DFT results

With RPBE + transition-state theory with a kT/h prefactor, we obtain for near-interface V_O for SiO$_2$ on the polar c-plane faces of 4H-SiC (0.9 Å into the amorphous SiO2 from interface 1, the Si face, (0001), of 4H-SiC against SiO2, total charge 0, reaction: Si-Si + H2 → Si-H + H-Si) (remark: one path at one site in one model; may include a change elsewhere in the stack; not checked against measurements) a log10 of the zero-point-energy-corrected forward reaction frequency in Hz (s⁻¹) at 125 °C of -4.6, a log10 of the zero-point-energy-corrected forward reaction frequency in Hz (s⁻¹) at 400 °C of 2.8, a base-10 logarithm of the reverse rate constant (s⁻¹) including zero-point energy at 125 °C of -12.7 and a base-10 logarithm of the reverse rate constant (s⁻¹) including zero-point energy at 400 °C of -2.0.
Calculations on an As dangling bond (backed by one As, one Ga and one In) near the interface of Al2O3 on As-terminated In0.5Ga0.5As(001) (1.3 Å into the In0.5Ga0.5As from interface 1, the upper As-terminated (001) face of In0.5Ga0.5As against Al2O3, total charge 0, reaction: As-H + H′2 → As-H′ + HH′) with r2SCAN+rVV10 + transition-state theory with a kT/h prefactor (remark: one path at one site in one model; not checked against measurements) yield a log10 of the zero-point-energy-corrected forward reaction frequency in Hz (s⁻¹) at 125 °C of -12.9, a log10 of the zero-point-energy-corrected forward reaction frequency in Hz (s⁻¹) at 400 °C of -2.1, a base-10 logarithm of the reverse rate constant (s⁻¹) including zero-point energy at 125 °C of -7.5 and a base-10 logarithm of the reverse rate constant (s⁻¹) including zero-point energy at 400 °C of 1.0.
Calculations on regular O atom near the a-SiO$_2$/a-InGaZnO$_4$ interface (model 2) (2.9 Å into the amorphous SiO2 from interface 1, total charge +1, reaction: O-H → H on another O, sought towards the channel's middle) with HSE06 + transition-state theory with a kT/h prefactor (remark: one path at one site in one model; may include a change elsewhere in the stack; more than one step, with one saddle converged; not checked against measurements) yield a log10 of the zero-point-energy-corrected forward reaction frequency in Hz (s⁻¹) at 125 °C of 5.6, a log10 of the zero-point-energy-corrected forward reaction frequency in Hz (s⁻¹) at 400 °C of 8.8, a base-10 logarithm of the reverse rate constant (s⁻¹) including zero-point energy at 125 °C of -22.2 and a base-10 logarithm of the reverse rate constant (s⁻¹) including zero-point energy at 400 °C of -7.7.
With r2SCAN+rVV10 + transition-state theory with a kT/h prefactor, we obtain for an O dangling bond (backed by one Ge) near the interface of GeO2 on Ge(001) (5.0 Å into the amorphous GeO2 from interface 2, total charge 0, reaction: O-H + H′2 → O-H′ + HH′) (remark: one path at one site in one model; not checked against measurements) a log10 of the zero-point-energy-corrected forward reaction frequency in Hz (s⁻¹) at 125 °C of -21.9, a log10 of the zero-point-energy-corrected forward reaction frequency in Hz (s⁻¹) at 400 °C of -7.4, a base-10 logarithm of the reverse rate constant (s⁻¹) including zero-point energy at 125 °C of -21.8 and a base-10 logarithm of the reverse rate constant (s⁻¹) including zero-point energy at 400 °C of -7.4.